First-principles data

TiTe [I41md], on the lattice of HfTe
functional: SOGGA11
lowest optical phonon at the zone centre (negative if imaginary): 93.61 cm⁻¹

CuAl2-type AgIn2
functional: HSE
lowest optical phonon at the zone centre (negative if imaginary): 52.24 cm⁻¹

rhombohedral KHF2 (potassium hydrogen fluoride) [R-3m]
functional: vdW-DF2
lowest optical phonon at the zone centre (negative if imaginary): 141.7 cm⁻¹

tetragonal rutile tin(IV) oxide, -1.2% biaxial strain in the (100) plane
functional: rigid-ion Morse (force field)
lowest optical phonon at the zone centre (negative if imaginary): 168.1 cm⁻¹